HSE06 hybrid DFT run on HfTiNbSn (P4mm, tetragonal), +0.8% equibiaxial strain in (001) finished: density of states within about 0.2 eV of the Fermi level = 0.457 states/eV per atom, mean Fermi velocity = 5.029 10⁵ m/s, energy relative to the unstrained cell = 1.827 meV/atom, mean in-plane stress, positive in tension = 1.715 GPa
DFT (PBEsol) run on Co3AgCu4 (Pmm2) finished: density of states within about 0.2 eV of the Fermi level = 0.768 states/eV per atom, spin polarisation near the Fermi level = -56.67 %, largest spin moment on one atom = 1.562 μB
WC run on Hf2Nb3N4 (P-3m1, trigonal), lattice parameters set to Hf2Zr3N4 values finished: density of states within about 0.2 eV of the Fermi level = 0.373 states/eV per atom
AM05 run on LaPtAu2 (C2/c), at 1.5 GPa finished: density of states within about 0.2 eV of the Fermi level = 0.423 states/eV per atom
r2SCAN+D3(BJ)+SOC run on SrHgIn3 (I4mm, tetragonal), lattice parameters set to SrCuIn3 values finished: density of states within about 0.2 eV of the Fermi level = 0.212 states/eV per atom
rev-vdW-DF2 run on CuZnInO3 (P3m1, trigonal) finished: density of states within about 0.2 eV of the Fermi level = 0.805 states/eV per atom
r2SCAN meta-GGA run on Au2InSn (Pmmn, orthorhombic), Pmmn before relaxation finished: density of states within about 0.2 eV of the Fermi level = 0.307 states/eV per atom
WC run on NbWAu8 (P4/m, tetragonal), lattice parameters set to NbWPd8 values finished: density of states within about 0.2 eV of the Fermi level = 0.916 states/eV per atom
MS1 run on NbV2Sb (Cmcm, orthorhombic) finished: density of states within about 0.2 eV of the Fermi level = 0.789 states/eV per atom
PBEsol+SOC run on TaRh (Pm-3m) finished: density of states within about 0.2 eV of the Fermi level = 1.428 states/eV per atom
TASK run on RaN2 (C2/c, monoclinic), +1.5% equibiaxial strain in (010) finished: density of states within about 0.2 eV of the Fermi level = 0.610 states/eV per atom
HSE06 hybrid DFT run on Fe4Ni5 (I4/mmm) (remark: doubtful: it relaxed to a cell whose proportions differ from the given one's by over 8%) finished: density of states within about 0.2 eV of the Fermi level = 0.245 states/eV per atom, spin polarisation near the Fermi level = -7.45 %, largest spin moment on one atom = 3.428 μB